Computed values

An interstitial Pd atom in rhombohedral MoS$_2$ (with the pure elements as reservoirs) was studied in r2SCAN+rVV10 with HSE06 band edges (remark: a lower state may be missing; not checked against measurements), where its defect formation energy at mid-gap equals 1.35 eV and its preferred defect charge q with the electron chemical potential at mid-gap equals 0.00 e.
Within HSE06, vanadium (V, which isn't a vacancy) on Al's site in InAl7N8 (Cm) (an ordered alloy, on the 4b site with 4 N neighbours at a mean 1.90 Å, with the pure elements as reservoirs) (remark: a hybrid suits this metal reservoir poorly; not checked against measurements) is found to have a defect formation energy at mid-gap of 1.16 eV, a preferred defect charge q with the electron chemical potential at mid-gap of 0.00 e, a formation energy at the VBM for charge state +2 of -2.18 eV, a formation energy at the VBM for charge state +1 of -1.01 eV, a formation energy at the VBM for charge state 0 of 1.16 eV and a formation energy at the VBM for charge state -1 of 5.44 eV.
Interstitial Mn in 2H-MoTe2 (P63/mmc) (with the pure elements as reservoirs) was studied in r2SCAN+rVV10 with HSE06 band edges (remark: a lower state may be missing; not checked against measurements), where its defect formation energy at mid-gap equals 0.88 eV and its preferred defect charge q with the electron chemical potential at mid-gap equals 0.00 e.
A Cr-for-Al substitution in cubic AlGa$_3$P$_4$ (P$\bar{4}$3m) (an ordered alloy, with the pure elements as reservoirs) was studied in r2SCAN with HSE06 band edges (remark: not checked against measurements), where its defect formation energy at mid-gap equals 1.91 eV and its preferred defect charge q with the electron chemical potential at mid-gap equals 0.00 e.
An interstitial Pt atom in rhombohedral Bi$_2$Se$_3$ (with the pure elements as reservoirs) was studied in r2SCAN+rVV10 with HSE06 band edges (remark: a lower state may be missing; not checked against measurements), where its defect formation energy at mid-gap equals 1.03 eV and its preferred defect charge q with the electron chemical potential at mid-gap equals 0.00 e.
Within r2SCAN with HSE06 band edges, a Br-for-O substitution in monoclinic WO$_3$ (P2$_1$/c) (on the 4e site with 2 W neighbours at a mean 1.97 Å, with the pure elements as reservoirs) (remark: not checked against measurements) is found to have a defect formation energy at mid-gap of 2.26 eV and a preferred defect charge q with the electron chemical potential at mid-gap of 1 e.
An interstitial H atom in tetragonal AlGaSb$_2$ (P$\bar{4}$m2) (an ordered alloy, with the pure elements as reservoirs) was studied in r2SCAN+rVV10 with HSE06 band edges (remark: a lower state may be missing; not checked against measurements), where its defect formation energy at mid-gap equals 1.18 eV and its preferred defect charge q with the electron chemical potential at mid-gap equals -1 e.
A Ce-for-In substitution in zinc-blende InP (F$\bar{4}$3m) (with the pure elements as reservoirs) was studied in rev-vdW-DF2 with HSE06 band edges (remark: not checked against measurements), where its defect formation energy at mid-gap equals -0.26 eV and its preferred defect charge q with the electron chemical potential at mid-gap equals 0.00 e.
Ba on Zn's site in Zn2SnO4 (P4122) (on the 4c site with 4 O neighbours at a mean 1.99 Å, with the pure elements as reservoirs) was studied in r2SCAN with HSE06 band edges (remark: not converged with the cell's size; not checked against measurements), where its defect formation energy at mid-gap equals -1.35 eV and its preferred defect charge q with the electron chemical potential at mid-gap equals 0.00 e.
Within r2SCAN with HSE06 band edges, Pt on Mg's site in MgAl2O4 spinel (Fd-3m) (with the pure elements as reservoirs) (remark: not checked against measurements) is found to have a defect formation energy at mid-gap of 8.79 eV and a preferred defect charge q with the electron chemical potential at mid-gap of 0.00 e.
Within rev-vdW-DF2 with HSE06 band edges, a Pb-for-Si substitution in tetragonal HfSiO$_4$ (I4$_1$/amd) (with the pure elements as reservoirs) (remark: not converged with the cell's size; not checked against measurements) is found to have a defect formation energy at mid-gap of 9.55 eV and a preferred defect charge q with the electron chemical potential at mid-gap of 0.00 e.
Gd on Al's site in rhombohedral LaAlO3 (R-3c) (with the pure elements as reservoirs) was studied in r2SCAN with HSE06 band edges (remark: not converged with the cell's size; the guest's 4f shell is frozen; not checked against measurements), where its defect formation energy at mid-gap equals 2.98 eV and its preferred defect charge q with the electron chemical potential at mid-gap equals 0.00 e.
Within rev-vdW-DF2 with HSE06 band edges, a Bi-for-Al substitution in cubic Al$_3$InP$_4$ (P$\bar{4}$3m) (an ordered alloy, with the pure elements as reservoirs) (remark: not checked against measurements) is found to have a defect formation energy at mid-gap of 2.96 eV and a preferred defect charge q with the electron chemical potential at mid-gap of 0.00 e.
A Re-for-B substitution in cubic BAs (F$\bar{4}$3m) (with the pure elements as reservoirs) was studied in HSE06 (remark: a hybrid suits this metal reservoir poorly; not checked against measurements), where its defect formation energy at mid-gap equals 4.05 eV, its preferred defect charge q with the electron chemical potential at mid-gap equals 0.00 e, its formation energy at the VBM for charge state 0 equals 4.05 eV and its formation energy at the VBM for charge state -1 equals 5.86 eV.
Within r2SCAN with HSE06 band edges, an interstitial Au atom in rhombohedral TiBaO$_3$ (with the pure elements as reservoirs) (remark: a lower state may be missing; not checked against measurements) is found to have a defect formation energy at mid-gap of 5.67 eV and a preferred defect charge q with the electron chemical potential at mid-gap of 3 e.
A K-for-Ga substitution in cubic Al$_3$GaP$_4$ (P$\bar{4}$3m) (an ordered alloy, with the pure elements as reservoirs) was studied in HSE06 (remark: not checked against measurements), where its defect formation energy at mid-gap equals 4.37 eV, its preferred defect charge q with the electron chemical potential at mid-gap equals -1 e, its formation energy at the VBM for charge state +1 equals 4.02 eV, its formation energy at the VBM for charge state 0 equals 4.57 eV, its formation energy at the VBM for charge state -1 equals 5.52 eV and its formation energy at the VBM for charge state -2 equals 6.86 eV.
Within r2SCAN+rVV10 with HSE06 band edges, a N-for-Se substitution in rock-salt PbSe (with the pure elements as reservoirs) (remark: not checked against measurements) is found to have a defect formation energy at mid-gap of 3.44 eV and a preferred defect charge q with the electron chemical potential at mid-gap of -1 e.
Within r2SCAN+rVV10 with HSE06 band edges + a polaron self-interaction correction, Ge on Te's site in zinc-blende CdTe (F-43m) (with the pure elements as reservoirs) (remark: not checked against measurements) is found to have a defect formation energy at mid-gap of 3.15 eV and a preferred defect charge q with the electron chemical potential at mid-gap of -1 e.
Within rev-vdW-DF2 with HSE06 band edges, a Cd-for-Mg substitution in cubic Zn$_3$MgSe$_4$ (P$\bar{4}$3m) (an ordered alloy, with the pure elements as reservoirs) (remark: not checked against measurements) is found to have a defect formation energy at mid-gap of 1.43 eV and a preferred defect charge q with the electron chemical potential at mid-gap of 0.00 e.
Within rev-vdW-DF2 with HSE06 band edges, a Rh-for-As substitution in monoclinic As$_2$Se$_3$ (on the 4e site with 3 Se neighbours at a mean 2.42 Å, with the pure elements as reservoirs) (remark: not checked against measurements) is found to have a defect formation energy at mid-gap of 0.59 eV and a preferred defect charge q with the electron chemical potential at mid-gap of 0.00 e.
Within rev-vdW-DF2 with HSE06 band edges, an I-for-S substitution in hexagonal CdS (with the pure elements as reservoirs) (remark: not converged with the cell's size; not checked against measurements) is found to have a defect formation energy at mid-gap of 0.37 eV and a preferred defect charge q with the electron chemical potential at mid-gap of 1 e.
An interstitial H atom in monoclinic BiSbTe$_3$ (P2/m) (an ordered alloy, with the pure elements as reservoirs) was studied in HSE06 (remark: an unsure finite-size correction; a lower state may be missing; not checked against measurements), where its defect formation energy at mid-gap equals 0.91 eV, its preferred defect charge q with the electron chemical potential at mid-gap equals 1 e, its formation energy at the VBM for charge state +1 equals 0.59 eV and its formation energy at the VBM for charge state -1 equals 1.64 eV.
Ca on Al's site in luzonite Ga3AlAs4 (P-43m) (an ordered alloy, with the pure elements as reservoirs) was studied in HSE06 (remark: not checked against measurements), where its defect formation energy at mid-gap equals 0.89 eV, its preferred defect charge q with the electron chemical potential at mid-gap equals -1 e and its formation energy at the VBM for charge state -1 equals 1.73 eV.
Within r2SCAN with HSE06 band edges, an interstitial Mn atom in wurtzite InN (with the pure elements as reservoirs) (remark: an unsure finite-size correction; a lower state may be missing; not checked against measurements) is found to have a defect formation energy at mid-gap of -0.15 eV and a preferred defect charge q with the electron chemical potential at mid-gap of 2 e.
A Ca-for-Ge substitution in rutile GeO$_2$ (P4$_2$/mnm) (with the pure elements as reservoirs) was studied in rev-vdW-DF2 with HSE06 band edges (remark: not checked against measurements), where its defect formation energy at mid-gap equals 1.96 eV and its preferred defect charge q with the electron chemical potential at mid-gap equals -2 e.
Within HSE06, a vanadium-for-Al substitution in monoclinic Al$_7$ScN$_8$ (Cm) (an ordered alloy, on the 2a site with 4 N neighbours at a mean 1.91 Å, with the pure elements as reservoirs) (remark: a hybrid suits this metal reservoir poorly; not checked against measurements) is found to have a defect formation energy at mid-gap of 1.05 eV, a preferred defect charge q with the electron chemical potential at mid-gap of 0.00 e, a formation energy at the VBM for charge state +2 of -2.85 eV, a formation energy at the VBM for charge state +1 of -1.41 eV, a formation energy at the VBM for charge state 0 of 1.05 eV and a formation energy at the VBM for charge state -1 of 5.32 eV.
An interstitial Mo atom in orthorhombic Sb$_2$S$_3$ (with the pure elements as reservoirs) was studied in rev-vdW-DF2 with HSE06 band edges (remark: a lower state may be missing; not checked against measurements), where its defect formation energy at mid-gap equals 1.09 eV and its preferred defect charge q with the electron chemical potential at mid-gap equals 3 e.
Within HSE06, N on Sb's site in Al8SbAs7 (F-43m) (an ordered alloy, with the pure elements as reservoirs) (remark: not checked against measurements) is found to have a defect formation energy at mid-gap of -0.77 eV, a preferred defect charge q with the electron chemical potential at mid-gap of 0.00 e and a formation energy at the VBM for charge state 0 of -0.77 eV.
A Cr-for-Y substitution in trigonal YOF (with the pure elements as reservoirs) was studied in rev-vdW-DF2 with HSE06 band edges (remark: not checked against measurements), where its defect formation energy at mid-gap equals 6.29 eV and its preferred defect charge q with the electron chemical potential at mid-gap equals 1 e.
An interstitial Li atom in monoclinic Al$_7$BN$_8$ (Cm) (an ordered alloy, with the pure elements as reservoirs) was studied in HSE06 (remark: a lower state may be missing; not checked against measurements), where its defect formation energy at mid-gap equals 0.60 eV, its preferred defect charge q with the electron chemical potential at mid-gap equals 1 e, its formation energy at the VBM for charge state +1 equals -1.92 eV and its formation energy at the VBM for charge state 0 equals 1.96 eV.
A Ti-for-Zn substitution in cubic Zn$_7$MgSe$_8$ (F$\bar{4}$3m) (an ordered alloy, on the 4b site with 4 Se neighbours at a mean 2.47 Å, with the pure elements as reservoirs) was studied in rev-vdW-DF2 with HSE06 band edges (remark: not checked against measurements), where its defect formation energy at mid-gap equals 0.15 eV and its preferred defect charge q with the electron chemical potential at mid-gap equals 1 e.
An interstitial Pt atom in sphalerite ZnSe (with the pure elements as reservoirs) was studied in rev-vdW-DF2 with HSE06 band edges (remark: a lower state may be missing; not checked against measurements), where its defect formation energy at mid-gap equals 2.28 eV and its preferred defect charge q with the electron chemical potential at mid-gap equals 0.00 e.